We ran revPBE on rock-salt HfN (Fm-3m) (remark: without LO-TO splitting) and found that its highest phonon wavenumber at q = 0 (without LO–TO splitting) is 470 cm-1. We ran SevenNet-l3i5 (machine-learned potential) on YGaAl2O6 (R32) (+3% biaxial strain in the (0001) plane) and found that its average volume per atom is 11.0 Å³/atom. When EuVSi3 (P63/mmc) is calculated with PBE+U, the average volume per atom is 17.8 Å³/atom. We ran DFT (PBE) on Zn5SSe3Te (#44) (remark: doubtful) and found that its direction-averaged hole mass mh (harmonic mean) is 0.247 m_e.